Computed values

Crystal	Symmetry	System	Theory	Result
B3AlSb3As	Pmm2, No. 25	-	r²SCAN	unit cell dimension a 3.770 Å; length of lattice vector b 3.785 Å; c-axis lattice parameter 10.91 Å; density 5.326 g/cm3; avg. NN distance rNN 2.285 Å; mean interatomic distance between aluminum and its 4 nearest neighbouring atoms 2.501 Å
W2Mo2CrC5	Amm2, No. 38	boron-on-carbon substitution (site 4 of 5), 1 in 25	r²SCAN	unit cell dimension a 2.798 Å; length of lattice vector b 2.882 Å; c-axis lattice parameter 24.86 Å; ⟨d⟩ from the doped site to its 6 NNs 2.204 Å; relative variation of the volume per atom 0.371 %